Calculated properties

When As-site Sb (SbAs) in chalcopyrite MgSiAs2 (1 in every 32 substituted) is calculated with HSE06 hybrid DFT, the unit cell dimension a is 5.935 Å, the c lattice constant is 10.72 Å, the average bond length at the dopant site (4 nearest neighbors) is 2.648 Å and the per-atom volume change ΔV/V_0 is 0.770 %.